## a free-standing (011) film of 8 cation layers cut from polar orthorhombic (Pca21) Hf0.5Zr0.5O2, polar axis c, Hf and Zr in alternate planes, with 3 NH3 taken up on each face per 37 Å² cell
r²SCAN+rVV10 results
remark: not checked against measurements
mean bond length ⟨d⟩ between NH₂ and its 2 cation neighbours on the face with positive bound charge: 2.31 Å
average Bader charge of NH₂ coordinated to 2 cations on the positively polarized surface: -0.64 e
mean Bader charge of NH3 bound to no cations (at the polarization's positive face): 0.01 e
⟨d(M–NH₃)⟩ for NH₃ bound to 1 cation on the P+ face: 2.39 Å
average Bader charge of NH₃ coordinated to 1 cation on the positively polarized surface: 0.05 e
mean M–(μ_3-O) bond distance on the face with positive bound charge: 2.11 Å

## freestanding (001) film of orthorhombic TiO₂ (brookite, space group Pbca) with a thickness of 6 cation layers, top and bottom surfaces each with 2 NH₃ added per 50 Å², Miller indices of the 9.2 × 5.4 × 5.1 Å cell
r²SCAN+rVV10 results
remark: not checked against measurements
average M–NH₂ bond length for surface NH₂ coordinated to 2 cations: 2.14 Å
average Bader charge of surface NH₂ bonded to 2 cations: -0.54 e
mean d(M–NH₃) for surface NH₃ bonded to 1 cation: 2.22 Å
⟨q_Bader⟩ of μ_1-NH₃ at the surface: 0.09 e
average surface M–O_2c bond length: 1.85 Å
average Bader charge on surface O atoms bonded to 2 cations: -1.13 e